First-principles data

## a-SiO2 (4.1 OH/nm²), reaction O-H* + WCl5 → O-WCl4* + HCl at a full inhibitor layer of bis(dimethylamino)dimethylsilane (bound by SiMe2(NMe2)2 + H* → SiC4H12N* + C2H7N; 2.1 per nm²), 1.45 nm² supercell, gas pressure 10 Pa
transition-state theory on optB88-vdW//r²SCAN+rVV10 results
remark: not checked against measurements; an unconfirmed saddle; one patch of a glass that a learned potential made; the slab has a lower form; with estimated vibrations
Arrhenius activation energy for reaction from the adsorbed state (400 °C): 1.05 eV
base-10 logarithm of the unimolecular rate constant from the adsorbed state in s⁻¹ at 400 °C: 5.4
base-10 logarithm of the reverse rate coefficient in s⁻¹ at 400 °C: 11.7
log10 of the reaction probability at 400 °C: -4.2